{"compound": "SiMe2(NMe2)2 adsorbed on α-cristobalite SiO2(101) with 2.4 OSiMe3 and 2.4 OH per nm²", "system": "0.61 intact molecules per nm²", "method": "r²SCAN+rVV10", "remark": "one of several forms of this termination", "slab deformation energy [eV]": 0.57, "adsorbate strain energy (distortion/interaction analysis) [eV]": 0.14, "interaction energy between the deformed adsorbate and the deformed surface [eV]": -1.36, "E_ads,nl (nonlocal dispersion part of the adsorption energy) [eV]": -0.76}
{"compound": "bare m-HfO2(001) with adsorbed H2O", "system": "0.95 intact molecules per nm²", "method": "r²SCAN+rVV10", "remark": "the surface is metastable, as it has a lower form; at best metastable, as a reacted form is lower in r2SCAN+rVV10", "slab deformation energy [eV]": 0.24, "adsorbate strain energy (distortion/interaction analysis) [eV]": 0.12, "interaction energy between the deformed adsorbate and the deformed surface [eV]": -2.00, "E_ads,nl (nonlocal dispersion part of the adsorption energy) [eV]": -0.17, "zero-point vibrational energy difference upon adsorption [eV]": 0.10, "highest harmonic wavenumber of the adsorbate [cm^-1]": 3739}
{"compound": "adsorbed MoO2Cl2 on Si(110):H with every surface Si site bearing one H", "system": "0.80 intact molecules per nm²", "method": "r²SCAN+rVV10", "remark": "at best metastable, as a reacted form is lower in r2SCAN+rVV10", "slab deformation energy [eV]": 0.01, "adsorbate strain energy (distortion/interaction analysis) [eV]": 0.01, "interaction energy between the deformed adsorbate and the deformed surface [eV]": -0.37, "E_ads,nl (nonlocal dispersion part of the adsorption energy) [eV]": -0.24, "zero-point vibrational energy difference upon adsorption [eV]": 0.01, "highest harmonic wavenumber of the adsorbate [cm^-1]": 1030}
{"compound": "SiHCl3/hydroxylated α-Al2O3(0001), bridging OH density 15.3 nm⁻²", "system": "0.73 intact molecules per nm²", "method": "r²SCAN+rVV10", "slab deformation energy [eV]": 0.02, "adsorbate strain energy (distortion/interaction analysis) [eV]": 0.02, "interaction energy between the deformed adsorbate and the deformed surface [eV]": -0.52, "E_ads,nl (nonlocal dispersion part of the adsorption energy) [eV]": -0.27, "zero-point vibrational energy difference upon adsorption [eV]": 0.01, "highest harmonic wavenumber of the adsorbate [cm^-1]": 2328}
{"compound": "Hf(NEtMe)4 adsorbed on Ru(0001), with a full layer of H in fcc hollows", "system": "0.63 intact molecules per nm²", "method": "r²SCAN+rVV10", "remark": "at best metastable, as a reacted form is lower in r2SCAN+rVV10", "slab deformation energy [eV]": 0.01, "adsorbate strain energy (distortion/interaction analysis) [eV]": 0.17, "interaction energy between the deformed adsorbate and the deformed surface [eV]": -1.33, "E_ads,nl (nonlocal dispersion part of the adsorption energy) [eV]": -0.99}